Calculated properties

| formula | case | functional | remark | ⁶⁷Zn quadrupolar coupling constant C_Q [MHz] |
|---|---|---|---|---|
| amorphous InGaZnO4 of low density (5.24 g/cm³) | Zn atom (bonded to 4 O at 1.95 to 2.05 Å), defect-free, quenched sample 6 | r2SCAN with semicore states | such values missed their lab check; a learned potential made the glass; the sign means little, as η is near 1 | 20.5 |